Crystal & Symmetry & Case & Method & Result \\
\hline
InxGa1−xSe (x = 0.25) & No. 194 & chemically disordered alloy & r²SCAN+rVV10 & ⟨d_NN(In–In)⟩ 2.73 angstrom; avg. NN spacing (In–Ga) 2.60 angstrom; avg. NN spacing (In–Se) 2.63 angstrom; ⟨d_NN(Ga–Ga)⟩ 2.45 angstrom; avg. NN spacing (Ga–Se) 2.46 angstrom \\
SnxCr1−xSe2 (x = 0.762) & No. 164 & chemically disordered alloy & r²SCAN+rVV10 & avg. NN spacing (Sn–Se) 2.71 angstrom; avg. NN spacing (Cr–Se) 2.55 angstrom \\
CdxMg1−xCN2 (x = 0.9) & No. 166 & chemically disordered alloy & DFT-r2SCAN & avg. NN spacing (Cd–N) 2.37 angstrom; avg. NN spacing (Mg–N) 2.23 angstrom \\
LaV0.75Ti0.25O3 & Pnma & random alloy & r²SCAN+U & avg. NN spacing (V–O) 2.04 angstrom; avg. NN spacing (Ti–O) 1.97 angstrom \\